Simulation summary

compound & space group & functional & remark & electron injection barrier from InP at the most stable face (G0W0) [eV] \\
\hline
Sn$_{4}$CaTe$_{5}$(110) surface & I4/mmm, No. 139 & band alignment in G0W0 (on r²SCAN's bands) & about 0.8 eV less on a face of like energy & 0.66 \\